Calculated properties

1. CaRh2GaGe (I4mm), (100) surface, 6.2 Å film: DFT (r2SCAN) mean distance to the nearest neighbour 2.546 Å, distance between the film's outermost nuclei 4.391 Å, shortest distance between two atoms 2.363 Å
2. SrPd2Al (Pmmn), (010) surface, 13.8 Å film: mBEEF (remark: doubtful) density of states within about 0.2 eV of the Fermi level 0.370 states/eV per atom
3. RuNiCuAl2 (I4mm), (100) surface, 8.9 Å film: hybrid DFT (HSE06) density of states within about 0.2 eV of the Fermi level 0.279 states/eV per atom
4. Ni10Sn3 (P63/m), Sb substituting for Sn, 1 in 6: DFT (LDA) (remark: doubtful: it includes the strain energy of another functional's geometry) substitution energy 0.20 eV
5. Zr3N2 (R3m, #160): DFT (r2SCAN) density of states within about 0.4 eV of the Fermi level 0.628 states/eV per atom
6. HfTiZn2 (Fm-3m, #225): hybrid DFT (HSE06) density of states within about 0.4 eV of the Fermi level 0.353 states/eV per atom
7. MgIr8, (110) film, about 12 Å thick ({100} on the underlying cubic axes), with Pt for the outermost Ir: hybrid DFT (HSE06) calculated band gap 0.00 eV
8. SrSbS2I (P21/m), (010) surface, 15.7 Å film: DFT (r2SCAN) electron affinity 3.33 eV
9. V4Fe5Al (P4/mmm, #123), (110) surface plane, 8.0 Å film: r2SCAN+rVV10 (remark: doubtful: it includes the strain energy of another functional's geometry) surface energy 2.67 J/m²
10. In3Ga3Se5Te (P3m1, #156), neutral antisite indium on the gallium sublattice (site 2 of 3), 48-atom cell: r2SCAN+D3(BJ) calculated widest gap near the Fermi level 0.759 eV, calculated gap between filled and empty levels 0.759 eV
11. La4InGa3 (R-3m, #166), (11-20) surface plane, 5.3 Å film: hybrid DFT (HSE06) (remark: doubtful: it includes the strain energy of another functional's geometry) surface energy 0.85 J/m²
12. Sr2Mg2GaSn (P21/m, #11): hybrid DFT (HSE06) calculated band gap 0.00 eV
13. Y6Si2CI6 (C2/m, #12): DFT (LDA) energy of formation -1.42 eV per atom
14. Mn5Si3-type Zr5Si3 (P63/mcm, #193), cadmium atom occupying a silicon lattice site, 1 in 12: DFT (r2SCAN) lattice constant a 8.026 Å, lattice constant c 5.607 Å, mean distance from the doped site to its 11 nearest neighbours 2.998 Å, change in volume per atom 1.448 %
15. Mg2Cd3SSe4 (Cm, #8), neutral sulfur interstitial, 30-atom cell, from the pure elements: DFT (LDA) (remark: doubtful: it includes the strain energy of another functional's geometry) defect formation energy 0.54 eV
16. Ta5NbN3 (R3, #146), titanium atom occupying a tantalum lattice site (site 3 of 3), 1 in 20: DFT (r2SCAN) lattice constant a 5.329 Å, lattice constant c 14.66 Å, mean distance from the doped site to its 3 nearest neighbours 2.119 Å, change in volume per atom -0.318 %
17. CaAg2GeF8 (Cmmm, #65), (010) surface plane, 3.8 Å film: HISS calculated smallest direct gap 5.274 eV
18. AgHg2BSe4 (I-4, #82), (100) surface plane, 8.6 Å film: DFT (PBEsol) electron affinity 4.39 eV
19. Al2S2Se (C2/m, #12): vdW-DF-cx (remark: doubtful: it includes the strain energy of another functional's geometry) energy of formation -1.08 eV per atom
20. NbNiCuAl (F-43m), (110) surface, 6.3 Å film: r2SCAN+rVV10 work function 4.67 eV
21. CaRhZn (Pnma, #62): SevenNet-0 (machine-learned potential) lowest optical phonon at the zone centre (negative if imaginary) 49.27 cm⁻¹
22. K2ThAu2Te4 (C2/m, #12): DFT (PBEsol) hole mass (harmonic mean over directions) 0.403 m_e, shear modulus (Hill average) 10.20 GPa, Young's modulus (Hill average) 26.05 GPa, Poisson's ratio (Hill average) 0.277, longitudinal speed of sound in a polycrystal 2.187 km/s
23. Ni2AuSn4 (R-3m, #166), (11-20) surface plane, 10.5 Å film: DFT (PBEsol) density of states within about 0.2 eV of the Fermi level 0.492 states/eV per atom
24. Cu2SnCl6 (R3), Ag substituting for Cu (site 2 of 2), 1 in 8: DD-r2SCANH calculated gap between filled and empty levels 2.878 eV